CaLaIrGe2 in C2/m, no. 12 by DFT (r2SCAN) → electric field gradient (EFG) V_zz at iridium nuclei 40.4 ×10²¹ V/m², EFG asymmetry (Ir) 0.21, magnitude of e²qQ/h at the Ir site 798 MHz, position of the highest-frequency peak in the iridium NQR spectrum 402 MHz
Sc3Mg3PtSi2 in P-62m by DFT (r2SCAN) → electric field gradient (EFG) V_zz at platinum nuclei 15.8 ×10²¹ V/m², EFG asymmetry (Pt) 0.00, electric field gradient (EFG) V_zz at silicon nuclei -0.67 ×10²¹ V/m²
I41md NbP (001) with a Pm-3m FeNi3 (100) overlayer by r2SCAN+rVV10 (remark: the work of separation and contact potential missed their lab checks) → shortest nearest-neighbour distance across the interface 2.23 angstrom, contact potential difference Φ(film) − Φ(substrate) 0.40 eV
LaEuIr2B2N2 in P4mm by DFT (r2SCAN) → electric field gradient (EFG) V_zz at iridium nuclei 43.0 ×10²¹ V/m², EFG asymmetry (Ir) 0.00
Y3RhPt2Sn3 in P-62m by DFT (r2SCAN) → electric field gradient (EFG) V_zz at platinum nuclei 37.8 ×10²¹ V/m², EFG asymmetry (Pt) 0.00
HfOsP in P-62m, no. 189 by DFT (r2SCAN) → EFG asymmetry (Hf) 0.70, electric field gradient (EFG) V_zz at osmium nuclei 2.16 ×10²¹ V/m², EFG asymmetry (Os) 0.52
IrPt4Cu3 in I4/mmm, no. 139 by DFT (r2SCAN) → electric field gradient (EFG) V_zz at iridium nuclei -2.01 ×10²¹ V/m², EFG asymmetry (Ir) 0.00, magnitude of e²qQ/h at the Ir site 39.7 MHz, position of the highest-frequency peak in the iridium NQR spectrum 19.9 MHz, electric field gradient (EFG) V_zz at platinum nuclei 5.24 ×10²¹ V/m², EFG asymmetry (Pt) 0.58
Hf3MnAl3Si2 in P-62m, no. 189 by DFT (r2SCAN) (remark: With all its spins parallel, the crystal lies 39 meV per spin above this order in r2SCAN, which is far less than in the model. So its spins don't follow the model, and none of these values can be relied on) → Weiss temperature θ_W -301 K
Ta2RhAu in P4mm by DFT (r2SCAN) → electric field gradient (EFG) V_zz at gold nuclei -11.0 ×10²¹ V/m², EFG asymmetry (Au) 0.00, magnitude of e²qQ/h at the Au site 145 MHz, position of the highest-frequency peak in the gold NQR spectrum 72.7 MHz
Tl3AuO6 in P-1, no. 2 by DFT (r2SCAN) → electric field gradient (EFG) V_zz at gold nuclei 9.97 ×10²¹ V/m², EFG asymmetry (Au) 0.53, magnitude of e²qQ/h at the Au site 132 MHz, position of the highest-frequency peak in the gold NQR spectrum 69.0 MHz
PdAu2Al6 in Immm, no. 71 by DFT (r2SCAN) → electric field gradient (EFG) V_zz at gold nuclei 1.10 ×10²¹ V/m², EFG asymmetry (Au) 0.23
P63mc AlN(10-10) on Fm-3m PbSe(100) by r2SCAN+rVV10 with HSE06 band edges (remark: this method missed its lab check) → ΔE_c (film relative to the substrate) 3.29 eV
MoCrCoIr in Pmmm, 193Ir Mössbauer spectrum by DFT (r2SCAN) → quadrupolar splitting for Ir 0.59 mm/s, electric field gradient (EFG) V_zz at iridium nuclei 3.41 ×10²¹ V/m², EFG asymmetry (Ir) 0.88
Ba6RhSb2 in P-62m, no. 189 by r2SCAN+rVV10 → electric field gradient (EFG) V_zz at rhodium nuclei 8.93 ×10²¹ V/m²
Ba2InNbO6 in Fm-3m, Mg on In's site, in the growth that favours it most by r2SCAN with HSE06 band edges → defect formation energy with E_F halfway between the VBM and CBM -0.52 eV
Cr8Ir in I4/mmm, no. 139, 193Ir Mössbauer effect by DFT (r2SCAN) → quadrupolar splitting for Ir 1.15 mm/s, electric field gradient (EFG) V_zz at iridium nuclei 7.44 ×10²¹ V/m², EFG asymmetry (Ir) 0.00
Mg2CdZn2S5 in I-4m2, no. 119 by DFT (r2SCAN) → one-dimensional rms displacement of Mg atoms at 298 K 0.113 angstrom, one-dimensional rms displacement of Cd atoms at 298 K 0.126 angstrom, one-dimensional rms displacement of Zn atoms at 298 K 0.109 angstrom, one-dimensional rms displacement of S atoms at 298 K 0.104 angstrom
Ru2Ge3 in P-4c2, no. 116, on the r2SCAN structure by G0W0 from HSE06 → calculated band gap 0.7 eV; vs lab value: band gap 0.34 eV (tetragonal (high-temperature), high-temperature phase, from resistivity, resistivity vs temperature)
YFeIn in C2/m, no. 12 by DFT (r2SCAN) → Néel temperature T_N 567 K
KPbCo2Cl8 in R-3, no. 148 by DFT (r2SCAN) → Curie temperature 48 K, molecular-field ordering temperature 61 K, Weiss temperature θ_W 61 K, magnon bandwidth W 15 meV, spin-wave stiffness constant D 56 meV Å², magnetic exchange stiffness (A_ex) 0.50 pJ/m
Yb2ZnOsO6 in C2/m, 189Os Mössbauer spectrum by DFT (r2SCAN) → Mössbauer quadrupole coupling of osmium -2.96 mm/s, electric field gradient (EFG) V_zz at osmium nuclei -4.16 ×10²¹ V/m², EFG asymmetry (Os) 0.95
Co2Ir in C2/m, no. 12 by r2SCAN + spin-orbit coupling → anisotropy constant K 0.053 MJ/m³, anisotropy energy E_ani 0.0061 meV per magnetic atom
IrPd3 in I4/mmm, no. 139 by DFT (r2SCAN) → electric field gradient (EFG) V_zz at iridium nuclei 5.88 ×10²¹ V/m², EFG asymmetry (Ir) 0.00, magnitude of e²qQ/h at the Ir site 116 MHz, position of the highest-frequency peak in the iridium NQR spectrum 58.0 MHz
brannerite-type ZnV2O6 in C2/m, Mo on V's site by DD-RSH-CAM (remark: further charges may be stable) → (0/+1) charge transition level above the VBM 3.09 eV